Computed values

NbCd3 in Pm-3m by r2SCAN => imaginary part of the interband dielectric function at 0.5 eV 16, imaginary part of the interband dielectric function at 0.75 eV 23, imaginary part of the interband dielectric function at 1 eV 20, imaginary part of the interband dielectric function at 1.25 eV 16, imaginary part of the interband dielectric function at 1.5 eV 14, imaginary part of the interband dielectric function at 2 eV 13